Task: estimate the r²SCAN result for MgO5SiTi (Cc, No. 9).
Answer: longitudinal piezoelectric e constant maximised over direction 9.06 C m⁻², effective d_33 along the optimum direction 78.7 pC/N, largest shear component of the piezoelectric strain tensor 76.8 pC/N, absolute value of the hydrostatic piezoelectric charge coefficient 51.1 pC/N, largest longitudinal piezoelectric voltage constant 53.1 mV m/N and max. thickness-mode k² 41.9 %

Q: What does r²SCAN give for GeN2Sr (I-42d, No. 122)?
A: The longitudinal piezoelectric e constant maximised over direction is 1.14 C m⁻², the effective d_33 along the optimum direction is 12.2 pC/N, the largest shear component of the piezoelectric strain tensor is 51.3 pC/N, the absolute value of the hydrostatic piezoelectric charge coefficient is 0.0 pC/N, the largest longitudinal piezoelectric voltage constant is 78.4 mV m/N and the max. thickness-mode k² is 4.8 %.